Simulation summary

| compound | symmetry | lab value | theory | spin magnetic moment μS on the europium atom [μ_B] |
|---|---|---|---|---|
| EuIr2Si2 | I4/mmm | - | DFT (LDA) | 6.56 |
| zircon-type EuVO4 | - | - | AM05 | 6.00 |
| orthorhombic EuF3 | - | - | BLYP | 5.87 |
| double perovskite Ba2EuSbO6 | - | - | DFT-r2SCAN | 5.90 |
| rock-salt EuTe | - | ordered moment = 6.94 μB (NaCl type, for Eu, extrapolated to 0 K) | PBE+D3 | 6.82 |